DFT results

At the HSE06 level, ordered Hf₀.₅Zr₀.₅O₂ in P2₁/c, No. 14 shows a strongest Raman line above 50 cm⁻¹ in HSE06 of 505 cm⁻¹, a scattering efficiency of the strongest Raman line above 50 cm⁻¹ in HSE06 of 56.4 10⁻⁹ per cm and steradian, a scattering efficiency of all the Raman lines above 50 cm⁻¹, longitudinal ones aside, in HSE06 of 490.3 10⁻⁹ per cm and steradian, a share of the strongest Raman line in the spectrum's area, in HSE06 of 12 % and a highest vibration at Γ, without the longitudinal shift, in HSE06 of 801 cm⁻¹.